First-principles data

## Cs2Sr2PBi in P4mm, #99
PET-OMat-S (machine-learned potential) results
volume: 45 Å³ per atom

## TaCu in P4/mmm, #123
LDA results
volume: 14 Å³ per atom